Computed values

We ran PW6B95-D3(BJ)//ωB97X-D3(BJ) on the product complex (PC) for the ligand exchange AlH(CH3)2(g) + SnCl4(g) → AlH(CH3)Cl(g) + Sn(CH3)Cl3(g) (2S+1 = 1) (remark: not checked against measurements) and found that its enthalpy minus the summed enthalpies of the isolated reactants, all at 298 K is -157.1 kJ/mol.
We ran r2SCAN on r2SCAN+rVV10 geometries on a C atom (bonded to O and Co; one of 6 alike) of intact adsorbed dicobalt hexacarbonyl tert-butylacetylene on hydroxylated monoclinic ZrO2(-111), with 4.5 bridging OH per nm² (coverage 0.75 per nm²) (remark: at best metastable, as a reacted form is lower; less sure, as electrons probably drifted into a level that the hole pulls down) and found that its QTAIM charge of C in the presence of the core hole, including the hole's charge is 0.46 e and its number of electrons gained by the adsorbate on core-hole formation from Bader analysis, which overestimates the charge transfer is 0.19.
We ran DFT (r2SCAN) on an In atom (bonded to 6 O; 2.62 Å from the defect) at interstitial H (charge +1; as a hydroxyl; nearest metals Zn at 2.5 Å, Zn at 2.5 Å, In at 2.6 Å, In at 2.7 Å and In at 2.8 Å) in non-crystalline In–Ga–Zn oxide with [In]:[Ga]:[Zn] = 1:3:2 (remark: such values missed their lab check, which had only other elements; a learned potential made the glass; the sign means little, as η is near 1) and found that its ¹¹⁵In quadrupolar coupling constant C_Q is 141 MHz and its quadrupolar asymmetry parameter ηQ is 0.99.
We ran rev-vdW-DF2 on CH3C on Ir(100) (supercell area of 1.19 nm²) and found that its φ (coverage 0.8 nm⁻²) is 5.44 eV, its mean net charge per adsorbate from Bader analysis, coverage 0.8 per nm² is -0.32 e, its φ (coverage 3.4 nm⁻²) is 4.63 eV, its mean net charge per adsorbate from Bader analysis, coverage 3.4 per nm² is -0.36 e, its φ (coverage 5.0 nm⁻²) is 4.30 eV and its mean net charge per adsorbate from Bader analysis, coverage 5.0 per nm² is -0.37 e.
We ran HSE06 on r2SCAN geometries on an O atom (bonded to 2 Ga; 3.58 Å from the defect) at interstitial H (charge +1; as a hydroxyl; nearest metals Ga at 2.4 Å, In at 2.7 Å, Ga at 3.0 Å, Zn at 3.1 Å and Ga at 3.4 Å) in non-crystalline In–Ga–Zn oxide with [In]:[Ga]:[Zn] = 1:4:1 (remark: such values missed their lab check; a learned potential made the glass) and found that its C_Q (e²qQ/h) of ¹⁷O is -5.39 MHz.
When the Wulff shape of antipolar orthorhombic (Pbca) HfO2 (long axis a, with water at a chemical potential of -1.5 eV from a free molecule's energy at 0 K, built from the faces (001), (010), (011), (100), (201), (210), (211)) is calculated with r2SCAN+rVV10 (remark: not checked against measurements), the contribution of (210) facets to the total surface area is 10 %.
We ran r2SCAN+rVV10 on a Cl atom (bonded to Al, and to Al of the surface) of intact adsorbed AlMe2Cl on AlN(0001), with three F for every four top Al atoms (coverage 1.00 per nm²) (remark: the slab has an unscreened polarization field; at best metastable, as a reacted form is lower; a bond of the surface opens) and found that its Cl–Al bond length is 2.26 Å, its adsorbate–substrate bond distance d(Cl–Al) is 2.27 Å and its height h above the top non-H atom of the adsorbate-free slab is 0.5 Å.
When a Zn atom (bonded to 4 O; 3.46 Å from the defect) at an O vacancy (charge 0; the missing O was bonded to 1 In, 1 Ga and 2 Zn; nearest metals In at 1.6 Å, Ga at 1.9 Å, Zn at 2.1 Å, Zn at 2.1 Å and Zn at 3.5 Å) in amorphous In-Ga-Zn oxide (In:Ga:Zn = 1:3:6) is calculated with DFT (r2SCAN) (remark: not checked against measurements; a learned potential made the glass; with the core hole its sign may differ), the ΔEB(Zn 1s, initial state) with respect to the pristine-film Zn average is -0.09 eV and the Zn 1s binding energy shift in the initial-state approximation, relative to the same atom without the defect is -0.09 eV.
When gaseous MoH(CH3)(CO)3 is calculated with ωB97X-D3(BJ), the electric dipole moment is 2.91 D.
We ran a mean-field microkinetic model on r2SCAN+rVV10//rev-vdW-DF2 (worse than guessing on published processes) on the Mo5Si3 film grown by thermal ALD from sequential MoF5 and SiH3CH3 exposures, in that order, on Si-terminated Mo5Si3(110) (doses: 10 Pa for 2 s then 100 Pa for 10 s, with 5 s purges) (remark: this model missed its lab check; growth from the precursor alone may be false; saturation is unsure, as dense layers rebuild the surface; self-limited growth, off the film's composition, with solid C favoured; growth that counts as self-limited may still rise with the dose) and found that its net Mo GPC at 300 °C is 0.36 atoms/nm² and its net Si GPC at 300 °C is 0.72 atoms/nm².
When a La dopant on a Hf site complexed with a Ti dopant on a Hf site in HfZrO4 [Pc] (polar orthorhombic phase, Hf and Zr in alternate (001) planes, charge 0, spin 1/2, about C1 symmetry, nucleus: Zr with 7 O at 2.03 to 2.24 Å, 3.21 Å from the atom with the most spin) is calculated with DD-PBE0 on HSE06 geometries (remark: hardly checked against measurements for such a metal; a lower, rearranged state exists; the isotropic part lacks core polarization), the axial hyperfine parameter b of ⁹¹Zr (defined by A∥ = a + 2b) is -0.32 MHz.
When a Zn atom (bonded to 4 O; 3.79 Å from the defect) at interstitial H (charge -1; as a hydroxyl; nearest metals Ga at 2.5 Å, In at 2.6 Å, In at 2.7 Å, Zn at 2.8 Å and In at 2.8 Å) in non-crystalline In–Ga–Zn oxide with [In]:[Ga]:[Zn] = 3:1:1 is calculated with DFT (r2SCAN) (remark: such values missed their lab check; a learned potential made the glass; it may ionize in a larger cell; metals trap two of the electrons, and in HSE06 such forms are almost never as stable as charge +1), the QCC C_Q for Zn-67 is 30.8 MHz and the quadrupolar asymmetry parameter ηQ is 0.38.
We ran PBEsol ΔSCF on r2SCAN+rVV10 geometries on a Cl atom (in ClGa; bonded to Ga; accepting an H bond from O) of the adsorbed product of the step O-GaCl2* + H → O-GaCl* + HCl (earlier: GaCl3 monomer binds at O-H and loses Cl as HCl) on SiO2(101) (α-cristobalite, single SiOH: 4.9 nm⁻²) (areal coverage of 0.61 per square nanometer) (remark: its lab check passed, but had no case like this; the product may have lower forms) and found that its Cl 2p3/2 binding energy (referenced to the vacuum level of the adsorbate-free surface, calibrated to one measured line) is 204.78 eV.
When a Zr dopant on a La site complexed with an O interstitial in A-type La2O3 (charge 0, spin 1/2, about Cs symmetry, nucleus: La with 7 O at 2.37 to 2.72 Å, 2.42 Å from the atom with the most spin) is calculated with hybrid DFT (HSE06) (remark: this charge is never the stable one; the isotropic part lacks core polarization), the smallest-magnitude principal value of the ¹³⁹La hyperfine tensor is 40.4 MHz, the lanthanum-139 principal hyperfine constant A2 (second largest in magnitude) is 40.7 MHz and the largest-magnitude principal value of the ¹³⁹La hyperfine tensor is 104 MHz.
When CdTe (F-43m) with Sb replacing 3.12% of the Te atoms (4.5×10²⁰ cm⁻³) (ordered neutral dopants, r2SCAN+rVV10 lattice parameters of the pristine host, spin-orbit coupling neglected) is calculated with TASK on r2SCAN geometries (remark: not checked against measurements), the ⟨E⟩ of the Sb p level in the valence band w.r.t. the valence band top is -0.27 eV, the bottom of the Sb p level in the valence band (above the valence band edge) is -0.41 eV, the upper bound of the Sb p resonance in the valence band relative to the VBM is -0.15 eV, the Sb p level filling (valence band) is 98 % and the share on Sb of the Sb p level in the valence band is 29 %.
We ran DFT (PBEsol) on Bi adatom at a close-packed Ta(110) step (remark: the same calculation in r2SCAN+rVV10 missed its lab check on metal adatoms) and found that its adsorption energy at the base of the step, with respect to an isolated atom (negative means binding) is -5.130 eV.